[HISS] ε-CoSi, -1.5% axial strain in the [111] direction: volume per atom = 10.1 Å³ per atom